First-principles data

IrSbTe (Pca21)
functional: HSE06@PBE
theoretical E_gap: 1.1 eV

cubic zinc monosulfide, (110) surface plane, film thickness 9.6 Å
functional: revPBE+D3
theoretical E_gap: 2.4 eV
expt.: bulk ZnS (sphalerite, F-43m): band gap 3.54 eV (298 K)

CuCo, film with its surfaces parallel to the (11-20) planes, approximately 7 Å thick, with Ru on the outermost Co sites
functional: PBE
theoretical E_gap: 0.0 eV

AsPI6 (No. 146)
functional: PBE0
theoretical E_gap: 3.2 eV

WTa2 (No. 69), (100) surface plane, film thickness 4.8 Å
functional: PBEsol
theoretical E_gap: 0.0 eV

ordered Hf0.5Zr0.25Ti0.25Cl4 (No. 1)
functional: LDA
theoretical E_gap: 2.4 eV

HfSiC2 (R3m), (11-20) surface, 6.6 Å film
functional: PBE0@PBE
theoretical E_gap: 2.3 eV

ordered AlAs0.5Sb0.5 (No. 156), (11-20) surface plane, film thickness 4.2 Å
functional: HSE06@PBE
theoretical E_gap: 2.3 eV

A-type lanthanum sesquioxide, (0001) surface plane, film thickness 6.2 Å
functional: HSE06@PBE
theoretical E_gap: 5.4 eV
expt.: bulk La2O3 (P-3m1): band gap 6.0 eV (approximate)

NiAs-type VP (P63/mmc)
functional: MS2
theoretical E_gap: 0.0 eV

BiPtHf (No. 107), (110) surface plane, film thickness 12.1 Å
functional: r2SCAN
theoretical E_gap: 0.0 eV

VYSi2 (No. 26), (010) surface plane, film thickness 16.1 Å
functional: PBE
theoretical E_gap: 0.0 eV